Task: estimate the PBEsol result for a sheet of Hf2ZrS2Se4 (+2.25% uniaxial strain in its plane, at right angles to a shortest lattice vector, other dimensions held).
Answer: lowest zone-center optical phonon frequency (negative if imaginary) 49.64 cm⁻¹

Q: What does PBEsol give for orthorhombic Ga2PAs (Pmn21, No. 31)?
A: The lowest zone-center optical phonon frequency (negative if imaginary) is 71.46 cm⁻¹.

Task: estimate the PBEsol result for Sr2TiFeO6 (P4/mmm).
Answer: lowest zone-center optical phonon frequency (negative if imaginary) 110.6 cm⁻¹

Q: What does PBEsol give for cubic V3Al (Pm-3n, No. 223)?
A: The lowest zone-center optical phonon frequency (negative if imaginary) is 40.17 cm⁻¹.

Q: What does PBEsol give for orthorhombic RuPtPdNi (Pmmm, No. 47)?
A: The lowest zone-center optical phonon frequency (negative if imaginary) is 139.2 cm⁻¹.

Task: estimate the PBE result for rhombohedral BaHgS2 (R-3m, No. 166).
Answer: lowest zone-center optical phonon frequency (negative if imaginary) 53.96 cm⁻¹

Q: What does PET-OMat-S (machine-learned potential) give for NaLiCu2Te2 (P-3m1)?
A: The lowest zone-center optical phonon frequency (negative if imaginary) is 32.26 cm⁻¹.

Task: estimate the SevenNet-l3i5 (machine-learned potential) result for monoclinic Hf2Zr3Se10 (C2/m, No. 12) (remark: doubtful: it relaxed to a cell whose proportions differ from the given one's by over 8%).
Answer: lowest zone-center optical phonon frequency (negative if imaginary) 41.42 cm⁻¹

Task: estimate the PBE result for half-Heusler HfNiPb.
Answer: lowest zone-center optical phonon frequency (negative if imaginary) 135.4 cm⁻¹

Task: estimate the SevenNet-0 (machine-learned potential) result for rutile-type FeF2 (-0.5% uniaxial deformation along [001]).
Answer: lowest zone-center optical phonon frequency (negative if imaginary) 78.24 cm⁻¹

Task: estimate the PBE result for rhombohedral SnGeSi6 (R3m, No. 160).
Answer: lowest zone-center optical phonon frequency (negative if imaginary) 87.50 cm⁻¹

Task: estimate the PBE result for CsRb3Cl2Br2 (I4/mmm).
Answer: lowest zone-center optical phonon frequency (negative if imaginary) 32.01 cm⁻¹